When Na_i in Ag2BeSiS4 (I-4) is calculated with the study of a defect (r2SCAN, against HSE06's band edges), the defect formation energy at mid-gap under the most favorable growth conditions is 2.32 eV and the interstitial E_f at EF = Eg/2 (elemental chemical potential) is 0.11 eV.
We ran r²SCAN on Pd2Ag2Al (I4/mmm) and found that its crystal density is 9.76 g/cc, its decomposition energy ΔEd (compound minus competing phases) is -1 meV atom⁻¹, its cohesive energy is 4.00 eV/atom and its density of states at the Fermi level is 0.23 per eV per atom.
When Y8ZnSc18N27 (P3m1) is calculated with r2SCANh, the net spin moment is 0.00 μ_B/atom.
When Mg3ZnSe4 (Pmn2_1) is calculated with HSE, the calculated Eg is 3.39 eV.
We ran RPBE on the (0001) surface plane of TaSe (R-3m) and found that its DFT-RPBE CO adsorption energy is -0.013 eV.
We ran r²SCAN on Mo5Mn6Si8 (Pnma) and found that its formation energy from the elements is -0.40 eV/atom.
When the (121) surface plane of wurtzite-derived orthorhombic ZnSnN2 (Pna2_1) is calculated with r²SCAN (remark: may be polar), the specific surface energy is 1.72 J/m2.
When Ba2GdMoO6 (I4/m) is calculated with HSE, the calculated Eg is 0.84 eV.
When Mg3HgTe4 (I-42m) is calculated with r2SCAN+rVV10, the V/N is 33.8 Å³ per atom.
We ran r²SCAN on the (0001) surface plane of LiMg2 (P-3m1) (slab: large) and found that its r²SCAN adsorption energy of Cl is -2.90 eV, its *OH adsorption energy ΔE from r2SCAN is -2.32 eV and its ΔE(Cl*) − ΔE(OH*) computed with r2SCAN is -0.586 eV.
We ran HSE on Ca2ZrO4 (Pbam) and found that its calculated Eg is 5.47 eV.
We ran r²SCAN on the (041) surface plane of OsSi15C16 (Cm) and found that its specific surface energy is 2.45 J/m2.
When NaMg4V3O12 (I-42d) is calculated with r2SCAN+U, the bulk modulus is 118 GPa.
When delta-WO3 is calculated with r²SCAN, the formation energy from the elements is -2.31 eV/atom. Measurements on it find a formation enthalpy of -843 kJ/mol (triclinic).
We ran r2SCAN+rVV10 on CaSn4Te5 (I4/mmm) and found that its formation energy from the elements is -0.61 eV/atom.
When Al2Se2S (Imm2) is calculated with r²SCAN, the formation energy from the elements is -1.08 eV/atom.
When the (001) surface plane of Zr2Ti2C3 (C2/m) is calculated with r²SCAN, the WF is 3.37 eV.
When CaFe2P2 (I4/mmm) is calculated with r2SCAN+rVV10, the modulus of rigidity (G) is 44 GPa and the elastic modulus is 107 GPa.
When Ca7PbTi16O40 (Fmm2) is calculated with r2SCANh, the formation energy from the elements is -3.34 eV/atom.
We ran r2SCANh on LaTiSbO6 (P312) and found that its net spin moment is 0.00 μ_B/atom.
We ran r²SCAN on Ni5Pd (Cmmm) and found that its modulus of rigidity (G) is 92 GPa and its elastic modulus is 240 GPa.
We ran r2SCAN+rVV10 on Pb3SnTe4 (P4/mmm) and found that its V/N is 33.8 Å³ per atom.
When Na4Sn3S8 (C2/c) is calculated with r2SCAN+rVV10, the net spin moment is 0.00 μ_B/atom.
We ran HSE on Ag2ZnGeTe2Se2 (C2) and found that its calculated Eg is 0.60 eV.
We ran r2SCAN+rVV10 on Zr3N2 (R-3c) and found that its bulk modulus is 210 GPa.
We ran r2SCAN+rVV10 on Rb2Pt(CN)4 (Imma) and found that its elongation of the equilibrium crystal shape is 1.2, its flatness of the equilibrium crystal habit is 1.638, its percentage area of the main crystallographic form in the equilibrium habit is 41 %, its mean specific surface energy of the Wulff polyhedron is 0.27 J/m2, its E_f of a 5 nm nanoparticle is -0.217 eV/atom and its Wadell sphericity of the Wulff polyhedron is 0.86.
When thiospinel MgCr2S4 is calculated with r²SCAN, the E_form of the lowest-energy stoichiometric antisite pair is 1.59 eV.
When Sr4V4O11 (C2/c) is calculated with HSE, the V/N is 12.3 Å³ per atom.
We ran r2SCAN+rVV10 on the (001) surface plane of paracostibite CoSbS (treated as non-magnetic) and found that its ionization energy is 5.33 eV.
When Pd21Ge8 (I4_1/a) is calculated with r²SCAN, the bulk modulus is 169 GPa.
We ran r2SCAN+rVV10 on the (100) surface plane of Cs3TeF (Pm-3m) and found that its specific surface energy is 0.34 J/m2.
We ran r2SCAN+rVV10 on Cs8CoAu8I16Br7 (P1) (remark: the magnetic order is undecided) and found that its net spin moment is 0.05 μ_B/atom.